First-principles data

orthorhombic VRh₂ (space group #71); DFT-r2SCAN; density 10.50 g/cm³; energy above competing phases 115 meV/atom; cohesive energy 5.50 eV/atom; states at Fermi level 1.11 per eV per atom
orthorhombic NiBTe₃ (space group #58); r2SCAN+rVV10; density 6.98 g/cm³; energy above competing phases 212 meV/atom; cohesive energy 3.68 eV/atom; states at Fermi level 0.43 per eV per atom
trigonal Cu₅FeAlRh₅O₁₃ (space group #156); r2SCAN+U; density 6.53 g/cm³; energy above competing phases 46 meV/atom
LaPa3O4 (space group Pm-3m); DFT-r2SCAN; density 12.19 g/cm³; energy above competing phases 314 meV/atom; cohesive energy 6.98 eV/atom; states at Fermi level 0.87 per eV per atom
tetragonal MnFe₅B₃ (space group #140); DFT-r2SCAN; density 7.12 g/cm³; energy above competing phases 287 meV/atom; cohesive energy 4.99 eV/atom; states at Fermi level 0.28 per eV per atom
hexagonal Mn₃Ga; DFT-r2SCAN; density 6.70 g/cm³; cohesive energy 3.28 eV/atom; states at Fermi level 0.59 per eV per atom [expt.: Mn3Ga (tetragonal, I4/mmm): density 7184 kg/m³ (300 K, from X-ray cell)]
Co2NbMoS6 (space group P-3m1); r2SCAN+rVV10; density 5.05 g/cm³; energy above competing phases 46 meV/atom; cohesive energy 4.98 eV/atom; states at Fermi level 0.16 per eV per atom
triclinic Na₄WSe₄S (space group #2); DFT-r2SCAN; density 3.62 g/cm³; energy above competing phases 56 meV/atom; cohesive energy 3.48 eV/atom
tetragonal W₇Ge₃ (space group #129); DFT-r2SCAN; density 16.15 g/cm³; energy above competing phases 68 meV/atom; cohesive energy 6.67 eV/atom; states at Fermi level 0.21 per eV per atom
orthorhombic TiPd₃Si₃ (space group #36); DFT-r2SCAN; density 7.43 g/cm³; energy above competing phases 44 meV/atom; cohesive energy 5.05 eV/atom; states at Fermi level 0.32 per eV per atom
FeGa2Ge (space group Cmcm); DFT-r2SCAN; density 7.27 g/cm³; cohesive energy 3.41 eV/atom; states at Fermi level 0.363 per eV per atom
monoclinic Ag₂Be₂SnS₅ (space group #14); r2SCAN+rVV10; density 4.39 g/cm³; energy above competing phases 69 meV/atom; cohesive energy 3.92 eV/atom
Ti2VMn2C2 (space group I4/mmm); DFT-r2SCAN; density 5.61 g/cm³; energy above competing phases 2 meV/atom; cohesive energy 5.73 eV/atom; states at Fermi level 0.29 per eV per atom
monoclinic GdBrCl (space group #6); r2SCAN+rVV10; density 5.28 g/cm³; energy above competing phases 64 meV/atom; cohesive energy 4.50 eV/atom
cubic ZrW (space group #227); DFT-r2SCAN; density 11.39 g/cm³; energy above competing phases 64 meV/atom; cohesive energy 6.87 eV/atom; states at Fermi level 0.77 per eV per atom
Zr2TiN4 (space group R-3m); DFT-r2SCAN; density 5.84 g/cm³; energy above competing phases 228 meV/atom; cohesive energy 6.58 eV/atom
monoclinic InBi₂ (space group #12); r2SCAN+rVV10; density 9.36 g/cm³; energy above competing phases 71 meV/atom; cohesive energy 2.54 eV/atom; states at Fermi level 0.47 per eV per atom
Cr3Ni3Pd (space group Cmcm), no spin; DFT-r2SCAN; density 9.14 g/cm³; cohesive energy 3.83 eV/atom; states at Fermi level 1.229 per eV per atom
orthorhombic GaSnF₇ (space group #20); r2SCAN+U+rVV10; density 4.97 g/cm³
monoclinic Sr₂Pd₂O₅ (space group #11); DFT-r2SCAN; density 6.43 g/cm³; cohesive energy 4.57 eV/atom
Sr3SnOSe4 (space group Immm); DFT-r2SCAN; density 5.07 g/cm³; energy above competing phases 131 meV/atom; cohesive energy 4.24 eV/atom
B6As (space group Cmcm); DFT-r2SCAN; density 3.58 g/cm³; energy above competing phases 15 meV/atom; cohesive energy 5.91 eV/atom [expt.: B6As (rhombohedral, R-3m): density 3.58 g/cm³]
triclinic GeRuSiO₆ (space group #1); DFT-r2SCAN; density 4.93 g/cm³; energy above competing phases 65 meV/atom; cohesive energy 5.49 eV/atom; states at Fermi level 0.08 per eV per atom
Hf2GeO6 (space group P-1); DFT-r2SCAN; density 8.85 g/cm³; energy above competing phases 38 meV/atom; cohesive energy 6.85 eV/atom